- Rb2MgO2 in Ibam: GGA-PBEsol (remark: without LO-TO splitting) maximum zone-center phonon frequency (no LO-TO splitting) 530 cm⁻¹
- rhombohedral ordered In0.25Ga0.75As0.25Sb0.75 in R3m, (0001) plane strained biaxially by -3%: PET-OMat-S (machine-learned potential) (remark: without LO-TO splitting) maximum zone-center phonon frequency (no LO-TO splitting) 241 cm⁻¹